| Crystal | Symmetry | Case | Method | Remark | Result |
|---|---|---|---|---|---|
| trigonal MoCrN₂ | P-3m1 | -2.25% biaxial strain in the (11-20) plane | optB88-vdW | doubtful | mean density of states in a window of roughly ±0.2 eV centred on E_F 0.663 states/eV per atom; mean magnitude of the group velocity on the Fermi surface 4.355 10⁵ m/s |
| orthorhombic ZrHf₂CN₂ | Imm2 | +2% biaxial strain in the (001) plane, other dimensions held | PBEsol | - | mean density of states in a window of roughly ±0.2 eV centred on E_F 0.266 states/eV per atom |